Compound; Space group; Case; Theory; Remark; Result
amorphous In-Ga-Zn oxide (In:Ga:Zn = 2:2:1); -; "Ga atom (bonded to 4 O; 3.04 Å from the defect) at interstitial H (charge -1; as H on metal; nearest metals Ga at 1.7 Å, Zn at 1.7 Å, In at 3.0 Å, Ga at 3.0 Å and In at 3.2 Å)"; r²SCAN; "not checked against measurements; a learned potential made the glass; usually not the lowest form at this charge; includes a lasting rearrangement of the glass; without the cell's charged background, about 0.2 eV higher per unit of positive charge; with the core hole its sign may differ"; "initial-state Ga 1s binding-energy shift (relative to its element's mean in the defect-free film) -0.24 eV; initial-state Ga 1s binding-energy shift (relative to the same atom without the defect) -0.04 eV"
cubic copper (Cu); Fm-3m, no. 225; cleavage along a (111) plane doped with Mo at Cu sites, 4.52 Mo per nm² or 1 per 4 primitive cells of the plane, neutral cell, cut between atomic planes 2.06 Å apart; r²SCAN+rVV10 on r²SCAN geometries; the same calculation in r2SCAN missed its lab check; "change in the relaxed work of separation per Mo atom (its segregation energy from the crystal to the new surface, negative if it embrittles) 0.02 eV; relative change in the relaxed work of separation (from the pure crystal's) 0.4 %"
aqueous reaction with reactants H2O and GeH2F(GeH3) and products H2 and GeHF(OH)(GeH3); -; undissociated molecules at 1 mol/L in pure water, no explicit solvent; PBE0-D3(BJ)/SMD//B3LYP-D4; checked against only a few measurements; Gibbs energy of reaction at 25 °C -12.8 kJ/mol
Al(C2H5)3 on RuAl(100) with Al termination and an O precoverage of 15.8 per nm²; -; 1.07 nm² cell; RPBE//rev-vdW-DF2; "the same calculation in rev-vdW-DF2 missed its lab check on clean surfaces; the surface itself rearranges; an adsorbed state may be short-lived; it may split as it lands; may include a further rebuilding of the surface"; "adsorption energy (negative if bound) -0.72 eV; change in adsorption energy from the clean surface (positive if weaker) -0.42 eV"
gas-phase reaction CH3CH(CH3)CHC(CH3)CH3 → CH3C(CH3)CHC(CH3)CH3 + H; -; -; r²SCAN+rVV10//PBE0-D3(BJ); not checked against measurements; reaction enthalpy at 298 K 323.0 kJ/mol
H interstitial in amorphous In-Ga-Zn-O (In:Ga:Zn = 10:1:1); -; -; DD-PBE0; "a learned potential made the glass; not checked against measurements; some of its traps are shallow in r2SCAN, and may ionise in a larger cell"; standard deviation over samples of the transition level (+1/-1, between each charge's most stable site) 0.11 eV
monoclinic ZrO2 of space group P21/c doped with Nb at a 3.12% cation-site fraction and N at a 1.56% anion-site fraction; -; stress-free, one quasi-random Zr31NbO63N cell; LDA; -; "mean static permittivity (at fixed strain) 20.0; lowest principal static permittivity (at fixed strain) 16.1; middle principal static permittivity (at fixed strain) 21.1; highest principal static permittivity (at fixed strain) 22.8"
Σ51 (772)[1-10] symmetric tilt grain boundary in bcc Nb; -; -; r²SCAN; -; shortest Nb-Nb distance 2.49 Å
Si0.5Ge0.5(100)-(2×1) surface with one H on each dimer atom, after F has replaced 6.5 H per nm²; -; 1.23 nm² cell; r²SCAN+rVV10; "a rebuilt layer, which a real surface needn't reach; one random arrangement of the alloy"; number of broken back bonds in the cell 6
gaseous SiI3N(CH3)2; -; 10 Pa in 100 Pa of N2; unimolecular rate theory on r²SCAN-D4//PBE0-D3(BJ); the same calculation in ωB97M-V missed its lab check on main-group rates; "log10 of an upper bound on the total one-step unimolecular decomposition rate in s⁻¹ (100 °C) -19.7; log10 of an upper bound on the total one-step unimolecular decomposition rate in s⁻¹ (200 °C) -11.9; log10 of an upper bound on the total one-step unimolecular decomposition rate in s⁻¹ (300 °C) -6.8; log10 of an upper bound on the total one-step unimolecular decomposition rate in s⁻¹ (400 °C) -3.3; temperature at which an upper bound on the total one-step unimolecular decomposition rate reaches 0.01 s⁻¹ 445 °C"
amorphous indium gallium zinc oxide with an atomic ratio of In:Ga:Zn = 4:2:3; -; "O atom (of a hydroxyl; neighbours Ga at 1.90 Å (which has 5 O), Zn at 1.96 Å (4 O); H at 0.981 Å; 0.98 Å from the defect) at interstitial H (charge -1; as a hydroxyl; nearest metals Zn at 2.4 Å, Ga at 2.5 Å, Zn at 3.0 Å, In at 3.2 Å and Ga at 3.3 Å)"; r²SCAN; "such values missed their lab check; a learned potential made the glass; it may ionize in a larger cell; metals trap two of the electrons, and in HSE06 such forms are almost never as stable as charge +1; includes a lasting rearrangement of the glass"; "quadrupole coupling C_Q of ¹⁷O 7.10 MHz; field-gradient asymmetry η 0.72"
Sc-doped wurtzite AlN with Sc on 50% of cation sites; -; stress-free, one quasi-random Al24Sc24N48 cell, uniform polarization reversal through the layered hexagonal structure; r²SCAN+rVV10; "this method missed its lab check; real films switch at far lower fields"; "intrinsic coercive field from the path's steepest slope (forward) 3.8 MV/cm; intrinsic coercive field from the path's steepest slope (backward) 3.1 MV/cm"